Formula & Symmetry & Case & Functional & Result \\
\hline
Te2 V1 & - & two-dimensional crystal & DFT (r2SCAN) & electron affinity 5.0 eV \\
Cl1 In2 Sb1 & Pmn2_1 & -2% uniaxial strain along [010] & DFT-PBEsol & longest distance from In to its first shell of neighbours 3.193 Å; mean transverse strain 0.552 % \\